{"formula": "a-Al2O3 with OH coverage of 7.2 nm⁻²", "case": "Zr atom (in C11H24N3Zr; bonded to 3 N and 5 C, and to O of the surface) of reacted ZrCp(NMe2)3 (turned into C11H24N3Zr (with H from the slab, on O)), surface concentration Γ = 0.45 nm⁻²", "xc": "r2SCAN+rVV10", "remark": "one small patch, and a learned potential made the glass; the surface is metastable, as it has a lower form; other products may be lower", "shortest Zr–N bond [angstrom]": 2.05, "max. Zr-N bond distance [angstrom]": 2.46, "shortest Zr–C bond [angstrom]": 2.53, "max. Zr-C bond distance [angstrom]": 2.55, "length of the Zr-O bond to the substrate [angstrom]": 2.19, "height relative to the topmost heavy atom of the surface before adsorption [angstrom]": 1.4}